Computed values

According to DFT (r2SCAN), potassium silver beryllium fluoride (KAg2Be2F7) [R32, No. 155] has an E_form of -2.62 eV atom⁻¹. At the DFT (r2SCAN) level, intermetallic La3Ni8Cu [R3m, No. 160] shows an average La Bader charge of 1.20 e, an average Ni Bader charge of -0.43 e and an average Cu Bader charge of -0.16 e.